Calculated properties

| crystal | symmetry | system | theory | result |
|---|---|---|---|---|
| KLaPdO3 (100) surface | C2/m, No. 12 | film thickness 13.0 Å | PBE0@PBE | theoretical smallest direct gap 3.128 eV |
| ZrPtSe3Te | P3m1, No. 156 | Bi at the Te position (BiTe), 1 in every 4 substituted | rev-vdW-DF2 | density of states within about 0.4 eV of the Fermi level 0.373 states/eV per atom |
| 3R-NbS2 | R3m, No. 160 | 2D sheet, 1 ML | rVV10 | cleavage energy 0.46 J/m2 |
| LaOF (110) surface | F-43m, No. 216 | film thickness 4.1 Å | SevenNet-0+D3(BJ) (machine-learned potential) | surface energy 0.74 J/m2 |